Calculated properties

| Compound | Space group | Case | Method | a-axis lattice constant [angstrom] | c [angstrom] | Average distance from the dopant site to its 12 nearest neighbors [angstrom] | Atomic volume change ΔΩ/Ω_0 [%] |
|---|---|---|---|---|---|---|---|
| CuNiFe | P3m1 | platinum incorporated on the iron sublattice (Pt_Fe), 1-in-9 replacement | PBEsol | 2.501 | 6.169 | 2.547 | 1.821 |